Calculated properties

HSE06 on r2SCAN geometries run on amorphous Ga-Zn oxide (Ga:Zn = 2:1), O atom (bonded to 3 Ga; 2.94 Å from the defect) at an O vacancy with one H 4.1 Å away (charge -1; as H on metal; the missing O was bonded to 2 Ga and 1 Zn; the metals nearest to the vacant site are Zn at 1.3 Å, Ga at 1.4 Å, Ga at 2.5 Å, Ga at 3.3 Å and Ga at 3.7 Å) (remark: such values missed their lab check; a learned potential made the glass; metals trap two of the electrons; includes a lasting rearrangement of the glass) finished: oxygen-17 quadrupolar coupling C_Q = 5.63 MHz
LAK on r2SCAN geometries run on amorphous InGaZnO_x (In/Ga/Zn molar ratio 3/1/1), O atom (bonded to 4 In; 3.53 Å from the defect) at interstitial H (charge +1; as a hydroxyl; nearest metals In at 2.5 Å, Ga at 2.6 Å, In at 2.7 Å, In at 2.7 Å and In at 2.7 Å) (remark: such values missed their lab check; a learned potential made the glass) finished: oxygen-17 quadrupolar coupling C_Q = -2.75 MHz
HSE06 on r2SCAN geometries run on indium gallium oxide (amorphous, 1 In per 2 Ga), O atom (bonded to 3 In and 1 Ga; 3.60 Å from the defect) at an O vacancy holding one H (charge -1; as H on metal; the missing O was bonded to 3 Ga; nearest metals Ga at 1.9 Å, Ga at 2.2 Å, Ga at 2.5 Å, Ga at 2.5 Å and Ga at 2.9 Å) (remark: such values missed their lab check; a learned potential made the glass; metals trap two of the electrons, and in HSE06 such forms are almost never as stable as charge +1; includes a lasting rearrangement of the glass) finished: oxygen-17 quadrupolar coupling C_Q = 2.98 MHz
LAK on r2SCAN geometries run on amorphous form of Ga2O3, O atom (bonded to 4 Ga; 2.47 Å from the defect) at an O vacancy with one H 2.9 Å away (charge -1; as H on metal; the missing O was bonded to 3 Ga; the metals nearest to the vacant site are Ga at 1.3 Å, Ga at 1.6 Å, Ga at 2.6 Å, Ga at 3.5 Å and Ga at 3.5 Å) (remark: such values missed their lab check; a learned potential made the glass; metals trap two of the electrons) finished: oxygen-17 quadrupolar coupling C_Q = -1.70 MHz
HSE06 on r2SCAN geometries run on amorphous In-Ga-Zn oxide (In:Ga:Zn = 1:3:6), O atom (bonded to 1 Ga and 3 Zn; 3.14 Å from the defect) at interstitial H (charge -1; as H on metal; nearest metals Zn at 1.6 Å, Zn at 1.8 Å, Zn at 2.6 Å, Ga at 2.9 Å and Ga at 3.4 Å) (remark: such values missed their lab check; a learned potential made the glass; usually not the lowest form at this charge; includes a lasting rearrangement of the glass) finished: oxygen-17 quadrupolar coupling C_Q = -3.02 MHz
r2SCAN meta-GGA run on amorphous InGaZnO_x (In/Ga/Zn molar ratio 2/1/3), O atom (bonded to 1 In and 3 Zn at 1.90 to 2.19 Å), pristine, quenched model 5 (remark: such values missed their lab check; a learned potential made the glass) finished: oxygen-17 quadrupolar coupling C_Q = 3.75 MHz, η (EFG) = 0.23
r2SCAN meta-GGA run on amorphous InGaZnO_x (In/Ga/Zn molar ratio 3/2/1), O atom (bonded to 2 In and 1 Ga; to 2 In and 2 Ga without the defect; 3.05 Å from the defect) at an O vacancy (charge 0; the missing O was bonded to 1 In, 2 Ga and 1 Zn; nearest metals Ga at 1.8 Å, In at 1.8 Å, Zn at 2.5 Å, Ga at 2.5 Å and Ga at 3.5 Å) (remark: such values missed their lab check; a learned potential made the glass) finished: oxygen-17 quadrupolar coupling C_Q = 1.54 MHz, η (EFG) = 0.40
r2SCAN meta-GGA run on gallium zinc oxide (amorphous, 5 Ga per 1 Zn), O atom (bonded to 2 Ga and 1 Zn; to 3 Ga without the defect; 3.48 Å from the defect) at an O vacancy (charge 0; the missing O was bonded to 3 Ga and 1 Zn; nearest metals Ga at 1.4 Å, Ga at 1.8 Å, Zn at 2.6 Å, Ga at 2.8 Å and Ga at 3.5 Å) (remark: such values missed their lab check; a learned potential made the glass; includes a lasting rearrangement of the glass) finished: oxygen-17 quadrupolar coupling C_Q = 5.02 MHz, η (EFG) = 0.32
LAK on r2SCAN geometries run on amorphous InGaZnO_x (In/Ga/Zn molar ratio 1/2/1), O atom (bonded to 2 Ga and 1 Zn; 3.72 Å from the defect) at an O vacancy holding one H (charge +1; as H on metal; the missing O was bonded to 1 In, 1 Ga and 1 Zn; nearest metals Ga at 1.8 Å, Zn at 2.3 Å, In at 2.6 Å, Ga at 3.2 Å and Zn at 3.3 Å) (remark: such values missed their lab check; a learned potential made the glass) finished: oxygen-17 quadrupolar coupling C_Q = 5.17 MHz
r2SCAN meta-GGA run on indium gallium oxide (amorphous, 2 In per 1 Ga), O atom (bonded to 3 In and 1 Ga; 3.39 Å from the defect) at an O vacancy holding two H (charge +2; as one H on metal and a hydroxyl; the missing O was bonded to 4 In; nearest metals In at 2.1 Å, In at 2.2 Å, In at 2.5 Å, In at 2.6 Å and Ga at 3.6 Å) (remark: such values missed their lab check; a learned potential made the glass) finished: oxygen-17 quadrupolar coupling C_Q = -2.16 MHz, η (EFG) = 0.50
HSE06 on r2SCAN geometries run on amorphous InGaZnO_x (In/Ga/Zn molar ratio 2/3/1), O atom (bonded to 3 Ga at 1.83 to 1.94 Å), pristine, quenched model 4 (remark: such values missed their lab check; a learned potential made the glass) finished: oxygen-17 quadrupolar coupling C_Q = 5.85 MHz
HSE06 on r2SCAN geometries run on amorphous InGaZnO_x (In/Ga/Zn molar ratio 1/1/2), O atom (bonded to 1 In and 2 Ga; 2.80 Å from the defect) at an O vacancy (charge 0; the missing O was bonded to 1 Ga and 3 Zn; nearest metals Ga at 1.4 Å, Zn at 1.7 Å, Zn at 1.7 Å, Zn at 2.3 Å and Zn at 3.3 Å) (remark: such values missed their lab check; a learned potential made the glass) finished: oxygen-17 quadrupolar coupling C_Q = 6.03 MHz
r2SCAN meta-GGA run on amorphous InGaZnO4 quenched at 270 K/ps, O atom (bonded to 1 Ga and 2 Zn; 3.28 Å from the defect) at an O vacancy with one H 3.5 Å away (charge -1; as H on metal; the missing O was bonded to 1 In and 3 Zn; the metals nearest to the vacant site are In at 1.6 Å, In at 1.8 Å, Zn at 2.0 Å, Zn at 3.6 Å and In at 3.9 Å) (remark: such values missed their lab check; a learned potential made the glass; metals trap two of the electrons, and in HSE06 such forms are almost never as stable as charge +1; includes a lasting rearrangement of the glass) finished: oxygen-17 quadrupolar coupling C_Q = 4.35 MHz, η (EFG) = 0.23
r2SCAN meta-GGA run on amorphous In-Ga-Zn oxide (In:Ga:Zn = 1:4:1), O atom (bonded to 2 Ga and 1 Zn at 1.77 to 1.95 Å), defect-free, quenched sample 6 (remark: such values missed their lab check; a learned potential made the glass) finished: oxygen-17 quadrupolar coupling C_Q = 4.04 MHz, η (EFG) = 0.77
LAK on r2SCAN geometries run on amorphous In-Ga-Zn oxide (In:Ga:Zn = 5:1:6), O atom (bonded to 3 In and 1 Ga; 3.04 Å from the defect) at an O vacancy (charge +2; the missing O was bonded to 3 In; nearest metals In at 2.1 Å, In at 2.3 Å, In at 2.4 Å, In at 3.0 Å and In at 3.2 Å) (remark: such values missed their lab check; a learned potential made the glass) finished: oxygen-17 quadrupolar coupling C_Q = -1.94 MHz
HSE06 on r2SCAN geometries run on amorphous In-Ga-Zn oxide (In:Ga:Zn = 3:1:2), O atom (bonded to 3 In and 1 Ga; 3.05 Å from the defect) at an O vacancy holding one H (charge -1; as H on metal; the missing O was bonded to 1 In and 2 Zn; nearest metals Zn at 1.8 Å, In at 1.9 Å, Zn at 1.9 Å, In at 3.1 Å and Ga at 3.5 Å) (remark: such values missed their lab check; a learned potential made the glass; it may ionize in a larger cell; metals trap two of the electrons, and in HSE06 such forms are almost never as stable as charge +1) finished: oxygen-17 quadrupolar coupling C_Q = 3.54 MHz